Calculated properties

Crystal & Symmetry & System & Method & Remark & Nearest-neighbour Te–Ge distance, charge state +1 [Å] & Displacement of Te from the lattice site in charge state +1 [Å] & Nearest-neighbour Te–Ge distance, charge state 0 [Å] & Displacement of Te from the lattice site in charge state 0 [Å] & Nearest-neighbour Te–Ge distance, charge state -2 [Å] & Displacement of Te from the lattice site in charge state -2 [Å] \\
\hline
GeAsSe & #52 & tellurium-on-selenium substitution (TeSe) & DD-RSH-CAM & this charge state isn't settled & 2.58 & 0.22 & 2.55 & 0.18 & 2.56 & 0.18 \\